| Formula | Space group | Case | Theory | Remark | Result |
|---|---|---|---|---|---|
| W2Co3PtNi2 | Pmm2, #25 | - | r²SCAN | - | density of states within about 0.2 eV of the Fermi level 0.729 states/eV per atom |
| ScBr2I | C2/m, #12 | - | HSE06+D3 | - | lattice constant a 6.763 Å; lattice constant b 12.26 Å; lattice constant c 6.959 Å; density 3.962 g/cm³; mean distance to the nearest neighbour 2.707 Å; β of the conventional cell 105.5 ° |
| La6MoO12 | R-3, #148 | - | HSE06 | doubtful | mean electron mass 4.75 m_e |
| In3Ga2P2Bi3 | R3m, #160 | using the In3Ga2P2Sb3 cell parameters | r²SCAN | - | density of states within about 0.2 eV of the Fermi level 0.099 states/eV per atom |